Within r²SCAN+rVV10, Bi3InSe6 (No. 160) is found to have a relative mass loss Δm/m_0 for the first Se removal step of 3.2 %.
Within r²SCAN+rVV10, SrHf2Se4 (No. 63) is found to have a relative mass loss Δm/m_0 for the first Se removal step of 10.4 %.